MoReSi3 (P4/nmm) by r2SCAN → formation energy per atom -0.36 eV/atom
tetragonal pentamolybdenum trisilicide by PBE → formation energy per atom -0.40 eV/atom; vs experiment: formation enthalpy = -285 kJ/mol (298 K)
orthorhombic PbInI3 (Cmcm) by HSE06 → formation energy per atom -0.64 eV/atom
Sr2ThC6 (C2/c) by r2SCAN+rVV10 → formation energy per atom -0.21 eV/atom
AgCoS2 (R3m) by r2SCAN+rVV10 → formation energy per atom -0.37 eV/atom
RhTe4 (P21/c) by r2SCAN → formation energy per atom -0.24 eV/atom
trigonal K2LiAlCl6 (P-3m1) by r2SCAN+rVV10 → formation energy per atom -2.12 eV/atom
cubic CaMg (Pm-3m) by r2SCAN → formation energy per atom -0.08 eV/atom
KAgSc2S4 (R3m) by r2SCAN → formation energy per atom -1.72 eV/atom
monoclinic Cs3GaSe3 (P2_1/c) by r2SCAN+rVV10 → formation energy per atom -1.31 eV/atom
triclinic Re2TeSe3 (P-1) by r2SCAN+rVV10 → formation energy per atom -0.36 eV/atom
trigonal KNaZn2P2 (P-3m1) by r2SCAN+rVV10 → formation energy per atom -0.56 eV/atom
Th3WN6 (P1) by r2SCAN → formation energy per atom -1.38 eV/atom
Nb2In2C (R-3m) by r2SCAN → formation energy per atom -0.42 eV/atom
orthorhombic TiNiGe (Pnma) by r2SCAN → formation energy per atom -0.70 eV/atom
tetragonal Sc4Ni2Ga16H (I4mm), ISPIN = 1 by r2SCAN → formation energy per atom -0.43 eV/atom